Q: What does r²SCAN+rVV10//rev-vdW-DF2 give for the reaction Ru(chd)(CO)3* → Ru(CO)3* + chd* on Ru(10-15) precovered with 5.9 NH per nm² (1.69 nm² cell, chd: 1,3-cyclohexadiene) (remark: the same calculation in rev-vdW-DF2 missed its lab check on clean surfaces' barriers; the layer rearranges into a higher form than its reference, and a lower one may exist; the search may have missed a lower arrangement of the layer; the clean surface was searched harder than the layer; DFT didn't follow the whole path; it binds differently on the clean surface; the clean surface's value is doubtful)?
A: The energy of the transition state less that on the clean surface, both relative to the gas is 2.14 eV.

Task: estimate the rev-vdW-DF2 result for the surface reaction CH₃CH₂OH(ads) → CH₃CH₂O(ads) + H(ads) on Cp-covered Ir(111) (1.9 Cp nm⁻²) (1.61 nm² cell) (remark: this method missed its lab check on clean surfaces' barriers; the layer has a lower arrangement that the search missed; it binds differently on the clean surface; the clean surface's cell may differ in width).
Answer: energy of the transition state less that on the clean surface, both relative to the gas 0.05 eV

Task: estimate the RPBE//rev-vdW-DF2 result for the reaction Rh(hfac)(CO)2* → Rh(hfac)(CO)* + CO* on Rh(211) precovered with 5.6 NH per nm² (1.78 nm² cell, hfac: hexafluoroacetylacetonate) (remark: it binds differently on the clean surface; the top lies below the separated reactants or products).
Answer: energy of the transition state less that on the clean surface, both relative to the gas 0.45 eV

Q: What does rev-vdW-DF2 give for MoOCl₄(a) → MoCl₄(a) + O(a) on the Mo(321) surface with a preadsorbed chlorine density of 7.2 atoms/nm² (1.11 nm² cell) (remark: this method missed its lab check on clean surfaces' barriers; the layer rearranges into a higher form than its reference, and a lower one may exist; the clean surface's value is doubtful; further bonds break past the saddle)?
A: The energy of the transition state less that on the clean surface, both relative to the gas is 3.73 eV.

Q: What does optB88-vdW//rev-vdW-DF2 give for the reaction Ni(tmeda)Cl2* → Ni(tmeda)Cl* + Cl* on Ni/Si-terminated NiSi(111) precovered with 2.6 N(CH3)2 per nm² (1.54 nm² cell, tmeda: tetramethylethylenediamine) (remark: the same calculation in rev-vdW-DF2 missed its lab check on clean surfaces' barriers; the barrier may be too high, as the path starts above the reactants' lowest state; it binds differently on the clean surface)?
A: The energy of the transition state less that on the clean surface, both relative to the gas is 1.71 eV.

Q: What does rev-vdW-DF2 give for the reaction SiH₃CH₃* → SiH₂CH₃* + H* on Si-terminated MnP-type RhSi(011) (axes b < a < c) precovered with 8.8 Cl per nm² (1.58 nm² cell) (remark: this method missed its lab check on clean surfaces' barriers; it binds differently on the clean surface)?
A: The energy of the transition state less that on the clean surface, both relative to the gas is 0.19 eV.

Q: What does RPBE//rev-vdW-DF2 give for the reaction SiH3N(CH3)2* → SiH2N(CH3)2* + H* on Si-terminated Mo3Si(110) precovered with 7.4 Br per nm² (1.35 nm² cell) (remark: getting through the layer probably has a higher barrier; it binds differently on the clean surface)?
A: The energy of the transition state less that on the clean surface, both relative to the gas is 3.43 eV.

Task: estimate the optB88-vdW//rev-vdW-DF2 result for the reaction MoI4* + Si* → MoI3* + SiI* on Si-terminated tetragonal MoSi2(112) precovered with 16.9 Si per nm² (1.24 nm² cell) (remark: the same calculation in rev-vdW-DF2 missed its lab check on clean surfaces' barriers; the layer has a lower arrangement that the search missed; the barrier may be too high, as the path starts above the reactants' lowest state; the surface itself rearranges; the layer rearranges into a lower form than its reference; the clean surface's value is doubtful).
Answer: energy of the transition state less that on the clean surface, both relative to the gas 0.21 eV